| Formula | Symmetry | System | Theory | Remark | ¹⁷O A-tensor eigenvalue of smallest magnitude [MHz] | Principal component of A(¹⁷O) with the second-largest magnitude [MHz] | ¹⁷O principal hyperfine coupling constant (largest in magnitude) [MHz] | Core-polarization contribution to the ¹⁷O isotropic hyperfine coupling constant [MHz] |
|---|---|---|---|---|---|---|---|---|
| α-quartz SiO2 | P3221 | F on O's site next to Sn on Si's site, charge 0, spin 1/2, about C1 symmetry, nucleus: O with 2 Si at 1.62 to 1.63 Å, 3.15 Å from the atom with the most spin | HSE06 hybrid DFT | - | -15.8 | -15.9 | -25.8 | 2.21 |
| Si2N2O | Cmc21 | B on Si's site, charge +1, spin 1, about C1 symmetry, nucleus: O with 1 B at 1.42 Å and 1 Si at 1.64 Å, 2.49 Å from the atom with the most spin | HSE06 hybrid DFT | - | -5.51 | -14.7 | -18.4 | 5.86 |
| m-zirconium oxide | - | C at an interstitial site, charge +3, spin 1/2, about C1 symmetry, nucleus: O with 1 C at 1.35 Å and 3 Zr at 2.21 to 2.35 Å, 1.35 Å from the atom with the most spin | HSE06 hybrid DFT | this charge is never the stable one | -16.7 | -17.8 | -72.0 | 13.0 |
| corundum (aluminium oxide) | - | O vacancy defect complexed with a C dopant on an O site, charge -1, spin 1/2, about C1 symmetry, nucleus: O with 4 Al at 1.88 to 1.99 Å, 1.95 Å from the atom with the most spin | HSE06 hybrid DFT | - | -23.1 | -23.2 | -34.2 | 2.40 |
| monoclinic hafnium dioxide | P2$_{1}$/c, No. 14 | La dopant on a Hf site, charge +2, spin 3/2, about C1 symmetry, nucleus: O with 2 Hf at 2.05 to 2.22 Å, 1 O at 2.31 Å and 1 La at 2.35 Å, 5.96 Å from the atom with the most spin, mean of 2 alike | HSE06 hybrid DFT | a lower, rearranged state exists | 6.79 | 7.09 | -74.6 | 23.3 |
| wurtzite ZnO | P63mc | Co on Zn's site, charge 0, spin 3/2, about C3v symmetry, nucleus: O with 4 Zn at 1.97 to 1.98 Å, 3.22 Å from the atom with the most spin | HSE06 hybrid DFT | - | 0.28 | 0.28 | -0.80 | 0.04 |
| magnesia | - | H at an interstitial site complexed with H at an interstitial site, charge +1, spin 1/2, about D2h symmetry, nucleus: O with 1 H at 1.11 Å and 4 Mg at 2.02 to 2.14 Å, with the most spin, mean of 2 alike | HSE06 hybrid DFT | this charge is never the stable one | -152 | -152 | -269 | 30.5 |
| anatase titania | I4$_{1}$/amd, No. 141 | Fe dopant on a Ti site, charge 0, spin 2, about D2d symmetry, nucleus: O with 3 Ti at 1.88 to 2.01 Å, 4.27 Å from the atom with the most spin, mean of 4 alike | HSE06 hybrid DFT | - | 0.03 | 0.27 | -0.63 | 0.05 |
| IGZO | P2/m, No. 10 | Mn dopant on a Ga site, Ga and Zn ordered in rows, charge +2, spin 1, about Cs symmetry, nucleus: O with 1 Mn at 1.67 Å and 2 Zn at 2.12 Å, 1.67 Å from the atom with the most spin | HSE06 hybrid DFT | - | 5.36 | 13.0 | -30.4 | -2.16 |
| c-indium sesquioxide | - | O self-interstitial complexed with a Ti dopant on an In site, charge 0, spin 1/2, on the In site with 6 O at a mean 2.19 Å, about C1 symmetry, nucleus: O with 1 Ti at 1.85 Å, 1 O at 2.04 Å and 1 In at 2.15 Å, part of the defect and with the most spin | HSE06 hybrid DFT | this charge is never the stable one | 36.0 | 36.4 | -222 | 77.2 |
| rutile germanium oxide | - | O vacancy defect, charge +1, spin 1/2, about C2v symmetry, nucleus: O with 3 Ge at 1.88 to 1.90 Å, 1.9 Å from the atom with the most spin, mean of 4 alike | HSE06 hybrid DFT | this charge is never the stable one | -39.5 | -39.8 | -54.5 | 3.18 |
| rutile stannic oxide | P4$_{2}$/mnm, No. 136 | N dopant on an O site, charge 0, spin 1/2, about C2v symmetry, nucleus: O with 3 Sn at 2.05 to 2.08 Å, 3.21 Å from the atom with the most spin, mean of 2 alike | HSE06 hybrid DFT | - | 1.95 | 2.09 | 2.81 | -0.36 |
| beta-gallia | C2/m, No. 12 | O vacancy defect, charge +1, spin 1/2, on the O site with 3 Ga at a mean 1.91 Å, about Cs symmetry, nucleus: O with 4 Ga at 1.92 to 2.09 Å, 4.23 Å from the atom with the most spin | HSE06 hybrid DFT | this charge is never the stable one | -21.5 | -21.9 | -29.0 | 1.34 |
| ordered Hf$_{0.5}$Zr$_{0.5}$O$_{2}$ | Pc, No. 7 | O self-interstitial complexed with an O self-interstitial, polar orthorhombic phase, Hf and Zr in alternate (001) planes, charge +1, spin 1/2, about C1 symmetry, nucleus: O with 1 O at 1.43 Å, 1 Zr at 2.10 Å and 1 Hf at 2.13 Å, part of the defect, 2.58 Å from the atom with the most spin | HSE06 hybrid DFT | this charge is never the stable one | 3.12 | 3.64 | -6.49 | 2.26 |
| hexagonal lanthanum(III) oxide | P$\bar{3}$m1, No. 164 | oxygen–lanthanum divacancy, charge -2, spin 1/2, on the O site with 4 La at a mean 2.39 Å, about Cs symmetry, nucleus: O with 6 La at 2.61 to 2.81 Å, 6.52 Å from the atom with the most spin, mean of 2 alike | HSE06 hybrid DFT | - | -6.60 | -6.68 | -9.99 | 0.75 |